First-principles data

r2SCAN+rVV10 run on rhombohedral GaAsO3 (space group R-3, No. 148), orbitals: As Ga O finished: proportion of oxygen p states at the bottom of the conduction band of a free-standing single layer = 10 %